CH3C(O)2CHC(CH3)O* + O* → CH3C(O)2CHC(CH2)O* + OH* step on the (100) surface of Rh / r2SCAN+rVV10//rev-vdW-DF2 (remark: not checked against measurements) / ΔE of reaction with adsorbates at infinite separation: -0.61 eV
short-circuited W(110)/ZrO2(001)/W(110) capacitor with a polar Pca2_1 film, 8-cation-plane slab, bcc W in-plane strained to the film, sharp interfaces, single domain, polarization measured from the cubic fluorite phase, top interface carrying 1/2 fewer O and 1/2 extra F per outermost cation, P toward the top interface / PBEsol on r2SCAN+rVV10 geometries (remark: the same calculation in HSE06 missed its lab check) / electron Schottky barrier height with polarization pointing away from the interface: 1.31 eV / electron barrier Φe at the interface with positive bound polarization charge: 1.27 eV / p-type SBH (polarization away from the interface): 2.53 eV / hole SBH at the interface on the head side of the polarization vector: 2.57 eV
an O vacancy in amorphous In2O3, mean over samples / HISS (remark: a learned potential made the glass; not checked against measurements; some of its traps are shallow in r2SCAN, and may ionise in a larger cell) / EC − ε(+2/0) with each charge state at its lowest-energy site: -0.43 eV
amorphous Al2O3 on amorphous In3GaZn2O8, Ga atom (bonded to 4 O at 1.78 to 1.92 Å; 2.6 Å from the defect's centre; 0.9 Å into the amorphous In3GaZn2O8 from the interface) at an O vacancy with added H (charge +3; 0.9 Å into the amorphous In3GaZn2O8 from the interface) in a stack / r2SCAN ΔSCF on HSE06 geometries (remark: atoms' shifts narrowly missed their lab check; one small model of the interface; includes a wider rearrangement of the stack; atoms move off their sites; the passivant doesn't stay bonded at the defect) / core-level shift (CLS) of Ga 2p from its mean binding energy inside the pristine (defect-free) amorphous In3GaZn2O8: 0.47 eV
Ta on the Si site at the Σ11 (113)[1-10] symmetric tilt grain boundary in fluorite NiSi2, solute coverage of one atom per 0.72 nm² / PBEsol (remark: not checked against measurements; the cut leaves faces that lie above the crystal's plain ones) / Rice-Wang strengthening energy per solute atom (positive = strengthening, negative = embrittling), solute in its most stable site on either fracture surface: 1.40 eV
short-circuited W(110)/Hf0.5Zr0.5O2(001)/W(110) capacitor with a polar Pca2_1 film, 8 cation planes thick, ordered alloy, bcc W strained to fit the film, abrupt single-domain model, polarization counted from cubic fluorite, polarized from bottom to top, with one added O atom in the top electrode, one per 79 Å², neutral cell / LDA on r2SCAN+rVV10 geometries (remark: not checked against measurements) / formation energy of the added O, relative to O2 at 0 K, uncorrected: -2.05 eV
(10-14) MnCl2, reaction Mn(PF3)* + 2 Cl* → Mn vacancy + MnCl2(PF3)(g) at a top Mn atom (originally bonded to 5 Cl), A = 1.58 nm² per surface cell / HSE06-D3(BJ)//r2SCAN+rVV10 (remark: not checked against measurements) / energy to desorb the etch product: 3.15 eV
α-cristobalite SiO2(101) surface with 4.9 single silanol groups per nm², Si atom (in C6H18Cl2GeSbSi2; bonded to 3 C and Sb; one of 2 alike) of the adsorbed product of the step O-GeCl3* + Sb(SiMe3)3 → O-GeCl2(Sb(SiMe3)2)* + SiMe3Cl (earlier: GeCl4 binds at O-H and loses Cl as HCl), surface coverage 0.61 nm⁻² / r2SCAN ΔSCF on r2SCAN+rVV10 geometries (remark: its lab check passed, but had no case like this; the product may have lower forms; less sure, as electrons probably drifted into a level that the hole pulls down) / Si 2p3/2 BE (vs. E_vac of the adsorbate-free surface, one-point calibration to experiment): 105.66 eV / Si 2p3/2 binding energy shift relative to the substrate peak: -2.98 eV / final-state contribution to the Si 2p3/2 core-level shift relative to the substrate peak: -1.12 eV